Simulation summary

At the r2SCAN level, N in place of O near the interface of amorphous SiO2 atop amorphous InGaZnO4 in model 2 (3.5 angstroms inside the InGaZnO4 (amorphous) from interface 1) (remark: one site in one model; a metastable level in HSE06; the same calculation in HSE06 missed its lab check) shows an E(+1/0) − EV, with EV of amorphous InGaZnO4 of 0.42 eV and an E(0/-1) − EV, with EV of amorphous InGaZnO4 of 0.26 eV.